DFT results

formula & symmetry & case & theory & remark & activation energy for diffusion with a frozen-in vacancy concentration [eV] \\
\hline
Ru$_2$Al$_3$ & #139 & iridium diffusion by exchange with a vacancy, on the Al sublattice, in a pair with one Al vacancy & RPBE on r²SCAN geometries & the same calculation in r2SCAN missed its lab check; an upper bound & 0.54 \\
TiAl3 & I4/mmm & Rh migration by the vacancy mechanism, starting from Rh on Al's site and a vacancy of Al, whose lowest pair has Rh moved to Ti's site & optB86b-vdW on r²SCAN geometries & the same calculation in r2SCAN missed its lab check & 0.77 \\
HfB2 & P6/mmm & Mo migration by the vacancy mechanism, on Hf's site, paired with a vacancy of Hf & optB86b-vdW on r²SCAN geometries & the same calculation in r2SCAN missed its lab check; may not be converged with the cell's size; a lower path may be missing & 6.06 \\
titanium mononitride & #225 & potassium diffusion by exchange with a vacancy, on the Ti sublattice, in a pair with one Ti vacancy & PBEsol on r²SCAN geometries & the same calculation in r2SCAN missed its lab check & 3.72 \\
hafnium mononitride & #225 & antimony diffusion by exchange with a vacancy, on the Hf sublattice, in a pair with one Hf vacancy & r2SCAN & this method missed its lab check & 3.90 \\
rhodium monosilicide & #62 & potassium diffusion by exchange with a vacancy, Si sublattice, paired with V_Si, lattice parameters b < a < c & r2SCAN & this method missed its lab check & 0.62 \\
niobium(IV) carbide & #225 & manganese diffusion by exchange with a vacancy, on the C sublattice, in a pair with one C vacancy & RPBE on r²SCAN geometries & the same calculation in r2SCAN missed its lab check; the ideal crystal is unstable in this method & 1.66 \\
tantalum diboride & #191 & yttrium diffusion by exchange with a vacancy, on the Ta sublattice, in a pair with one Ta vacancy & optB86b-vdW on r²SCAN geometries & the same calculation in r2SCAN missed its lab check & 6.16 \\
HfC & Fm-3m & La migration by the vacancy mechanism, on Hf's site, paired with a vacancy of Hf & r2SCAN & this method missed its lab check; an upper bound; a lower path may be missing & 2.51 \\
trimolybdenum silicide & #223 & osmium diffusion by exchange with a vacancy, on the Mo sublattice, in a pair with one Mo vacancy & r2SCAN & this method missed its lab check; an upper bound & 2.61 \\
Ti5Si3 & P63/mcm & Be migration by the vacancy mechanism, on Ti's site, paired with a vacancy of Ti & PBEsol on r²SCAN geometries & the same calculation in r2SCAN missed its lab check; an upper bound & 2.39 \\
OsAl & #221 & palladium diffusion by exchange with a vacancy, on the Os sublattice, in a pair with one Os vacancy & RPBE on r²SCAN geometries & the same calculation in r2SCAN missed its lab check; an upper bound & 2.67 \\
Mo$_3$Al & #223 & yttrium diffusion by exchange with a vacancy, on the Mo sublattice, in a pair with one Mo vacancy & optB86b-vdW on r²SCAN geometries & the same calculation in r2SCAN missed its lab check & 2.81 \\
ZrC & Fm-3m & Pt migration by the vacancy mechanism, on C's site, paired with a vacancy of C & optB86b-vdW on r²SCAN geometries & the same calculation in r2SCAN missed its lab check & 3.22 \\
vanadium aluminium carbide & #194 & tantalum diffusion by exchange with a vacancy, on the Al sublattice, in a pair with one Al vacancy & RPBE on r²SCAN geometries & the same calculation in r2SCAN missed its lab check & 1.18 \\
molybdenum mononitride & #62 & yttrium diffusion by exchange with a vacancy, Mo-site substitution plus Mo vacancy, b < c < a cell convention & RPBE on r²SCAN geometries & the same calculation in r2SCAN missed its lab check; the perfect host can distort, which makes this less sure; a structure wasn't relaxed in its final electronic state & 2.40 \\
titanium monocarbide & #225 & iron diffusion by exchange with a vacancy, on the Ti sublattice, in a pair with one Ti vacancy & optB86b-vdW on r²SCAN geometries & the same calculation in r2SCAN missed its lab check; an upper bound; a lower path may be missing & 5.38 \\
moly disilicide & #139 & cobalt diffusion by exchange with a vacancy, on the Si sublattice, in a pair with one Si vacancy & optB86b-vdW on r²SCAN geometries & the same calculation in r2SCAN missed its lab check; may not be converged with the cell's size; an upper bound & 0.49 \\
molybdenum monophosphide & #187 & silicon diffusion by exchange with a vacancy, on the Mo sublattice, in a pair with one Mo vacancy & optB86b-vdW on r²SCAN geometries & the same calculation in r2SCAN missed its lab check; a structure wasn't relaxed in its final electronic state & 3.00 \\
titanium monosilicide & #62 & silver diffusion by exchange with a vacancy, Si-site substitution plus Si vacancy, b < c < a cell convention & optB86b-vdW on r²SCAN geometries & the same calculation in r2SCAN missed its lab check; an upper bound & 2.80 \\
rhodium aluminide & #221 & indium diffusion by exchange with a vacancy, on the Al sublattice, in a pair with one Al vacancy & r2SCAN & this method missed its lab check & 2.08 \\
tantalum mononitride & #187 & gold diffusion by exchange with a vacancy, on the N sublattice, in a pair with one N vacancy & r2SCAN & this method missed its lab check; may not be converged with the cell's size & 3.23 \\
molybdenum monocarbide & #187 & nickel diffusion by exchange with a vacancy, on the C sublattice, in a pair with one C vacancy & RPBE on r²SCAN geometries & the same calculation in r2SCAN missed its lab check & 1.46 \\
tantalum monocarbide & #225 & bismuth diffusion by exchange with a vacancy, on the C sublattice, in a pair with one C vacancy & PBEsol on r²SCAN geometries & the same calculation in r2SCAN missed its lab check; may not be converged with the cell's size & 3.58 \\
Mo2C & Pbcn & Sb migration by the vacancy mechanism, on Mo's site, paired with a vacancy of Mo, axes a < c < b & RPBE on r²SCAN geometries & the same calculation in r2SCAN missed its lab check & 2.00 \\
tantalum heminitride & #162 & osmium diffusion by exchange with a vacancy, on the Ta sublattice, in a pair with one Ta vacancy & r2SCAN & this method missed its lab check & 2.77 \\
iridium dioxide & #136 & gold diffusion by exchange with a vacancy, on the Ir sublattice, in a pair with one Ir vacancy & optB86b-vdW on r²SCAN geometries & the same calculation in r2SCAN missed its lab check; a structure wasn't relaxed in its final electronic state & 4.16 \\
nickel disilicide & #225 & bismuth diffusion by exchange with a vacancy, on the Si sublattice, in a pair with one Si vacancy & PBEsol on r²SCAN geometries & the same calculation in r2SCAN missed its lab check; an upper bound & 0.59 \\
titanium disilicide & #63 & tin diffusion by exchange with a vacancy, substituting for Si, with an Si vacancy partner, cell setting a < c < b & PBEsol on r²SCAN geometries & the same calculation in r2SCAN missed its lab check & 0.41 \\
Ti$_2$AlN & #194 & indium diffusion by exchange with a vacancy, on the Al sublattice, in a pair with one Al vacancy & RPBE on r²SCAN geometries & the same calculation in r2SCAN missed its lab check & 0.55 \\
Al3Sc & Pm-3m & Zr migration by the vacancy mechanism, starting from Zr on Al's site and a vacancy of Al, whose lowest pair has Zr moved to Sc's site & RPBE on r²SCAN geometries & the same calculation in r2SCAN missed its lab check; an upper bound & 0.94 \\
ScAl & #221 & silicon diffusion by exchange with a vacancy, from substitutional Si on the Sc sublattice plus an Sc vacancy, the most stable pair having Si on an Al site & r2SCAN & this method missed its lab check; the whole cell distorts, so it may depend on the cell's size; may not be converged with the cell's size & 0.89 \\